We ran PBEsol on TaTiGeSi3 (C2) (remark: doubtful: it includes the strain energy of another functional's geometry) and found that its energy relative to the composition-weighted average of Ti2GeSi3 and Ta2GeSi3 in their C2 forms is -17.13 meV per atom.